First-principles data

| Crystal | Space group | Functional | Result |
|---|---|---|---|
| Ca3Cr2O18Se6 | R-3c | r2SCAN+U | valence-band hole effective mass within the ab plane 6.0 m_0; hole effective mass along c 8.2 m_0 |
| Ag9Ga2Mg | P4/mmm | DFT-r2SCAN | K_0 94 GPa |
| La2AuZn2 | C2/m | DFT-r2SCAN | average Bader volume of La 25.4 Å3; average Bader volume of Au 28.1 Å3; average Bader volume of Zn 22.6 Å3 |
| BaO6Ti2Zn | C2/c | DFT-r2SCAN | mean Bader charge on barium atoms 1.64 e; mean Bader charge on zinc atoms 1.35 e; mean Bader charge on titanium atoms 2.27 e; mean Bader charge on oxygen atoms -1.25 e |
| CaGa2O6Sn | R-3 | DFT-r2SCAN | average Bader volume of Ca 12.8 Å3; average Bader volume of Ga 7.4 Å3; average Bader volume of Sn 10.0 Å3; average Bader volume of O 15.2 Å3 |
| MnWO3 | R-3 | r2SCAN+U | K/G 3.27; longitudinal wave velocity 5.32 km/s; S-wave velocity V_S 2.48 km/s; average sound speed v_avg 2.79 km/s; characteristic Debye temperature Θ 366 K; amorphous limit of the lattice thermal conductivity 1.1 W m⁻¹ K⁻¹ |
| Ba8Au3N | C222 | DFT-r2SCAN | elastic tensor component C11 22.9 GPa; elastic tensor component C12 10.1 GPa; elastic tensor component C13 11.8 GPa; elastic tensor component C22 18.5 GPa; elastic tensor component C23 8.1 GPa; elastic tensor component C33 32.6 GPa |
| VRuIrPt | Pmmm | DFT-r2SCAN | unscreened Drude plasma energy 5.45 eV; unscreened plasma energy (minimum over polarisation directions) 5.10 eV; plasmonic quality factor −ε_1/ε_2 at 633 nm 0.04; solar absorptance of an opaque sample 30 %; fraction of daylight transmitted by a 10-nm-thick film 7 %; hyperbolic window width 0.00 eV |
| BMnNiO4 | Pc | r2SCAN+U | average volume per atom 9.6 Å³/atom |
| Ce2RbS4 | Pnma | r2SCAN+rVV10 | average volume per atom 27.7 Å³/atom |
| LiMgIrCl6 | P-31c | DFT-r2SCAN | energy above the hull (EAH) 31 meV per atom; cohesive energy of the solid 3.50 eV/atom; ρ 3.81 g/cc; heat of formation with spin-orbit effects included -1.481 eV/atom |
| Rh7Ta3 | C2/m | DFT-r2SCAN | unscreened plasma frequency 3.81 eV; RMS Fermi velocity 3.54 ×10⁵ m/s; figure of merit ρ_0λ 13.4 ×10⁻¹⁶ Ω m²; smallest intraband plasma frequency 2.96 eV; maximum plasma frequency 4.22 eV; ρ_0λ along the best axis 10.6 ×10⁻¹⁶ Ω m² |
| AuLaSi3Y | Fmmm | DFT-r2SCAN | formation energy -0.85 eV/atom |
| ZnHfTeO6 | P-31c | DFT-r2SCAN | elastic tensor component C11 278 GPa; elastic tensor component C12 154 GPa; elastic tensor component C13 72.0 GPa; elastic tensor component C33 162 GPa; elastic tensor component C44 37.1 GPa; elastic tensor component C15 -19.2 GPa |
| Ca2FePt2 | Immm | DFT-r2SCAN | calculated band-gap energy (incl. SOC) 0.00 eV |
| LaPtSiZn2 | Imm2 | DFT-r2SCAN | NN Pt–Si separation 2.44 Å; NN Zn–Si separation 2.47 Å; NN La–Pt separation 3.24 Å |